DFT results

| crystal | space group | theory | remark | Cd5S4Se–Zn5S4Se mixing energy (Imm2 endmembers as reference) [meV atom⁻¹] |
|---|---|---|---|---|
| monoclinic ordered Zn0.2Cd0.8S0.8Se0.2 | Cm, monoclinic | LDA | doubtful: it includes the strain energy of another functional's geometry | 9.658 |